We ran PBEsol on an AuCuSn$_2$(11-20) slab [P-3m1] (d$_{slab}$ = 6.5 Å) and found that its workfunction is 4.45 eV. We ran PBEsol on an ordered W$_{0.5}$Mo$_{0.5}$Si$_2$(110) slab [Cmme] (d$_{slab}$ = 3.9 Å) and found that its workfunction is 4.99 eV. We ran PBEsol on a (10-10) film of RuAl2 (about 15 Å thick ({211} on the underlying cubic axes)) and found that its workfunction is 4.34 eV. When a free-standing 2D crystal of NiSO [R3m] (thickness of 2 layers) is calculated with PBE+D2 (remark: doubtful), the workfunction is 5.39 eV. When the (100) surface of Ni2Al5 [C2/m] (4.4 Å film) is calculated with LDA, the workfunction is 4.27 eV. We ran optB88-vdW on the (110) surface of B2 TiZn [Pm-3m] (6.6 Å film) and found that its workfunction is 4.47 eV. When a Fe$_3$PtPd$_2$(110) slab [P4/mmm] (d$_{slab}$ = 3.8 Å) is calculated with PBEsol, the workfunction is 4.61 eV. We ran PBEsol on a BaGe$_5$(110) slab [Imma] (d$_{slab}$ = 6.3 Å) and found that its workfunction is 3.97 eV. When a PtTe(10-10) slab [P6$_3$/mmc] (d$_{slab}$ = 18.3 Å) is calculated with r²SCAN, the workfunction is 4.77 eV. When a CaC2-type lanthanum dicarbide(001) slab (d$_{slab}$ = 16.3 Å) is calculated with PBE+D3(BJ), the workfunction is 4.07 eV. We ran PBEsol on the (11-20) facet of CoTe (cobalt(II) telluride) [P6$_3$/mmc] (d$_{slab}$ = 5.9 Å) and found that its workfunction is 4.59 eV. We ran PBEsol on the tetragonal cerium cobalt silicide CeCo2Si2 (100) surface [#139] (3.9 Å thick film) and found that its workfunction is 3.99 eV. We ran PBE on a HfZr$_2$Ni$_3$Al$_3$(010) slab [Amm2] (d$_{slab}$ = 17.7 Å) and found that its workfunction is 3.69 eV. We ran PBEsol on a Ti$_4$CN$_3$(010) slab [C2/m] (d$_{slab}$ = 7.5 Å) and found that its workfunction is 3.38 eV. We ran PBE on a CdCrTe$_2$(010) slab [R3m] (d$_{slab}$ = 8.9 Å) and found that its workfunction is 4.59 eV. As measured, Ba (bcc (A2), Im-3m) has a work function of 2.56 eV (photoelectric). We ran LDA on a fcc barium metal(111) slab (d$_{slab}$ = 3.6 Å) and found that its workfunction is 2.50 eV. We ran PBEsol on a NiCdZnSn(11-20) slab [P3m1] (d$_{slab}$ = 6.3 Å) and found that its workfunction is 4.45 eV. When the (11-20) facet of AlB$_2$ (aluminum diboride) [P6/mmm] (d$_{slab}$ = 6.0 Å) is calculated with LDA, the workfunction is 5.05 eV. When a TiGeSi(110) slab [F222] (d$_{slab}$ = 4.2 Å) is calculated with PBEsol, the workfunction is 3.83 eV. We ran PBEsol on a SrCu$_2$O$_3$(100) slab [Cmmm] (d$_{slab}$ = 5.9 Å) and found that its workfunction is 4.07 eV. Measurements on HgTe (F-43m) find a work function of 5.9 eV. When the (100) facet of HgTe (mercuric telluride) [I-4m2] (d$_{slab}$ = 14.7 Å) is calculated with r2SCAN+rVV10, the workfunction is 4.59 eV. We ran PBEsol on a (10-10) film of CrFe2 (about 10 Å thick ({211} on the underlying cubic axes), with Mn for the outermost Fe) (remark: doubtful) and found that its workfunction is 4.27 eV. When a (110)-oriented film of Al (aluminum) (thickness t ≈ 7 Å) is calculated with r²SCAN, the workfunction is 4.01 eV. We ran PBEsol on a TiNbRu$_4$Al$_2$(10-10) slab [R-3m] (d$_{slab}$ = 3.7 Å) and found that its workfunction is 4.32 eV.